optB86b-vdW gives a parallel bilayer of Sb2Te3 in AbCaB CaBcA stacking (sites lettered from the bottom, anions in capitals) (remark: not checked against measurements; sensitive to the choice of valence shells) a van der Waals gap (distance between facing atomic planes) of 2.755 Å.

G0W0@ωB97X-D3(BJ)//ωB97X-D3(BJ) gives gaseous CH2NMe2 (name: dimethylaminomethyl radical) (remark: not checked against measurements) a BE of occupied level 1 (levels counted from the highest, degeneracies grouped) of 6.4 eV, a BE of occupied level 2 (levels counted from the highest, degeneracies grouped) of 9.8 eV, a BE of occupied level 3 (levels counted from the highest, degeneracies grouped) of 11.1 eV, a BE of occupied level 4 (levels counted from the highest, degeneracies grouped) of 13.4 eV, a BE of occupied level 5 (levels counted from the highest, degeneracies grouped) of 13.7 eV and a BE of occupied level 6 (levels counted from the highest, degeneracies grouped) of 13.8 eV.

r2SCAN predicts that the 10 non-hydroxyl O atoms (those within 4 Å of the defect) at interstitial H (charge +1; as a hydroxyl; nearest metals Ga at 2.4 Å, Zn at 2.4 Å, Ga at 2.6 Å, Ga at 3.1 Å and Ga at 3.3 Å) in a-GaZnO (Ga:Zn = 2:1) (remark: not checked against measurements; a learned potential made the glass; without the cell's charged background, about 0.2 eV higher per unit of positive charge) has a mean O 1s ΔBE (initial state, same atoms, defective minus defect-free) of 0.17 eV.

PBEsol ΔSCF on r2SCAN+rVV10 geometries predicts that a C atom (in C12H9Co2O6; bonded to O and Co; C-O 1.23 Å, C-Co 1.66 Å) of reacted dicobalt hexacarbonyl tert-butylacetylene (split into C12H9Co2O6 (on N and Si) and H (on N)) on clean β-Si3N4(0001) slab (coverage 0.67 per nm²) (remark: its lab check passed, but had no case like this; the surface is metastable, as it has a lower form; other products may be lower; less sure, as electrons probably drifted into a level that the hole pulls down) has a C 1s core-level binding energy (CLBE, from the surface's pre-adsorption vacuum level, aligned to one measured peak) of 291.98 eV.

PBEsol ΔSCF on r2SCAN geometries predicts that an added Si atom (bonded to 1 O at 1.68 Å and 3 N at 1.78 to 1.88 Å; 0.5 Å outside the electrode's outer plane) at Si on Ti's site (0.5 Å outside the electrode's outer plane) in a stack of MIM structure with a monoclinic HfO2(010) dielectric and TiN(001) electrodes (remark: atoms' shifts narrowly missed their lab check; one small model of the interface; the stack has a lower, rebuilt form; the oxide's binding energies are probably too high) has a Si 2p CEBE (zero at E_F, scale calibrated to one measured line) of 101.73 eV.

LC-ωPBE-D3(BJ)/SMD//B3LYP-D4 predicts that Ge-Si bond oxidation in an aqueous medium with ClO⁻ as the oxidant (SiGe represented by a GeH(OH)2-SiH3 cluster) (3 further explicit waters, etchant at 1 mol/L, multistep oxidation) (remark: this method missed its lab check; the change with temperature is unreliable; only the oxidant's O transfer was searched, and its Cl transfer may be much faster; ωB97M-V's barriers for Ge and SiGe are far above those from measured etch rates) has a log₁₀(k_TST/s⁻¹) per bond (80 °C, [etchant] = 1 M) of -0.1.

ωB97M-V//ωB97X-D3(BJ) gives the gas-phase ion-pair formation e⁻ + PdF(acac) → Pd(acac)⁺ + F⁻ + e⁻ (acac: acetylacetonato) (remark: not checked against measurements) an E_th (thermochemical, 0 K) of 7.75 eV.

r2SCAN+rVV10 predicts that the reaction Nb-O + HCl → Nb-Cl + H-O of one molecule with one Nb-O bond in Nb2O5 (amorphous) (at one 1.9 Å bond picked as typical, with the attacked Nb bonded to 6 O, and the leaving O to 3 Nb at angles of 106° and 131° to the bond, in the product) (remark: a learned potential made the glass; other bonds change too; the molecule falls apart with no barrier; the attacked bond doesn't fully break) has a d(Nb–O) between the attacked and leaving atoms of 2.21 Å, a separation between the Nb under attack and the incoming molecule's Cl of 2.48 Å, a r(Cl_mol···H_transferred) of 2.94 Å and an interatomic distance between the departing O and the migrating H of 0.98 Å.

LAK on r2SCAN geometries gives an O atom (bonded to 2 In, 1 Ga and 1 Zn at 2.07 to 2.20 Å) in amorphous phase of In-Ga-Zn-O with 1:2:1 cation stoichiometry (defect-free, quenched sample 8) (remark: such values missed their lab check; a learned potential made the glass) a C_Q(¹⁷O) of 2.09 MHz.

r2SCAN ΔSCF predicts that the In_Ga–Sc_Ga center in GaN (charge 0, atom: In with 4 N at 2.10 to 2.11 Å, part of the defect) (remark: such values missed their lab check, which had only other elements) has an In 3d core-level shift with respect to In_Ga in the 0 charge state of 0.01 eV, an initial-state component of the In 3d XPS chemical shift, referenced to indium substituting for gallium in the 0 charge state of 0.02 eV and a core-hole screening contribution to the In 3d binding-energy shift with respect to substitutional In_Ga with charge 0 of -0.01 eV.

LAK on r2SCAN geometries predicts that an In atom (bonded to 4 O at 2.04 to 2.14 Å) in a-InGaO (In:Ga = 3:1) (defect-free, quenched sample 6) (remark: such values missed their lab check, which had only other elements; a learned potential made the glass) has a ¹¹⁵In quadrupole coupling C_Q (eQV_zz/h) of 341 MHz.

DD-r2SCAN gives a H_i center in sphalerite (ZnS) (net spin 1 μB at charge 0 and 0 μB at charge -1) (remark: one charge is never the lowest (negative U); such values missed their lab check) a relaxation energy in charge state 0, from the equilibrium geometry of charge state -1 of 0.98 eV, an electron–phonon coupling strength (Huang–Rhys factor) in charge state 0, from the geometry of charge state -1 of 57, an effective phonon energy ħΩ in charge state 0, along the 0/-1 configuration coordinate of 16 meV, a relaxation energy in charge state -1, from the equilibrium geometry of charge state 0 of 1.05 eV, an electron–phonon coupling strength (Huang–Rhys factor) in charge state -1, from the geometry of charge state 0 of 50 and an effective phonon energy ħΩ in charge state -1, along the 0/-1 configuration coordinate of 20 meV.

r2SCAN-D4//rev-vdW-DF2 gives solid C6H18Cl2NSbSi2 (SMILES C[Si](C)(C)[N]([Sb]([Cl])[Cl])[Si](C)(C)C) (molecular crystal, space group P-1, 4 formula units per primitive cell) (remark: the same calculation in rev-vdW-DF2 missed its lab check on differences between like compounds) a ΔE_sub (static, no vibrations) of 92.6 kJ/mol, an estimated sublimation enthalpy ΔH_sub at 298 K (static ΔE_sub − 2RT) of 87.6 kJ/mol and a D4 dispersion contribution to the static sublimation energy of 58.2 kJ/mol.

RPBE//rev-vdW-DF2 predicts that OH-covered Al-terminated NiAl(100) (1.0 nm² cell) (remark: not checked against measurements) has a mean formation energy per adsorbate at 14.1 per nm², against H2O(g) and H2(g) of -1.13 eV.

HSE06 predicts that the As_Ge–N_O center in rutile GeO2 (in its lowest form at each charge) (remark: not checked against measurements) has a lowest principal value of the force dipole tensor at defect charge q = 0 (positive when it dilates the crystal) of 0.1 eV, a P_2 (q = 0), elastic dipole tensor eigenvalue with P_1 ≤ P_2 ≤ P_3 (positive for expansion) of 0.5 eV and a P_1 in the 0 charge state (elastic dipole principal values ordered P_1 ≥ P_2 ≥ P_3, positive for dilatation of the crystal) of 1.7 eV.

r2SCAN predicts that an O atom (bonded to 1 In, 1 Ga and 1 Zn; 2.76 Å from the defect) at an O vacancy with one H 2.9 Å away (charge -1; as H on metal; the missing O was bonded to 2 In, 1 Ga and 1 Zn; the metals nearest to the vacant site are In at 1.4 Å, Ga at 1.7 Å, In at 2.5 Å, Zn at 2.5 Å and In at 3.6 Å) in amorphous phase of In-Ga-Zn-O with 3:1:1 cation stoichiometry (remark: not checked against measurements; a learned potential made the glass; metals trap two of the electrons, and in HSE06 such forms are almost never as stable as charge +1; without the cell's charged background, about 0.2 eV higher per unit of positive charge; with the core hole its sign may differ) has an initial-state O 1s binding energy relative to the average for oxygen in the defect-free film of -0.43 eV and an O 1s binding energy shift in the initial-state approximation, relative to the same atom without the defect of -0.02 eV.